Computed values

LaEuCuO₄ in I4mm, No. 107 / r²SCAN / energy above the convex hull 5 meV atom⁻¹ / cohesive energy of the solid 5.72 eV atom⁻¹ / ρ 7.29 g/cm³